Simulation summary

formula  system  method  remark  segregation energy from its most stable site in bulk Mo (negative if bound) (most stable site) [eV]
Ag at the Σ17 [001] (530) STGB in Mo (bcc)  GB solute coverage = 1.15 atoms nm⁻²  PBEsol  the same calculation in r2SCAN missed its lab check  -0.83